First-principles data

transition-state theory on r2SCAN+rVV10 gives a single Ir adatom on bare β-Si3N4(0001) (remark: this method missed its lab check on barriers; the surface is metastable, as it has a lower form) a rate per path of hopping in the easiest direction (25 °C) of 1.6e-33 s⁻¹, a rate per path of hopping in the easiest direction (100 °C) of 2.1e-24 s⁻¹, a rate per path of hopping in the easiest direction (250 °C) of 5.3e-14 s⁻¹ and a rate per path of hopping in the easiest direction (400 °C) of 3.1e-08 s⁻¹.